Calculated properties

Q: What does r2SCAN+rVV10 give for the TaN/o-Hf₀.₅Zr₀.₅O₂/TaN stack in short circuit ((001)-oriented Pca2_1 film, Ta-terminated (111) electrodes) (8 cation planes thick, ordered alloy, rock-salt TaN strained to fit the film, abrupt single-domain model, polarization counted from cubic fluorite, at the interface that the polarization points away from) (remark: not checked against measurements; an electrode reconstructed)?
A: The areal number density of film Zr to electrode Ta contacts is 13.9 per nm², the shortest Zr(film)–Ta(electrode) distance is 2.99 Å and the average Zr(film)–Ta(electrode) contact distance is 3.49 Å.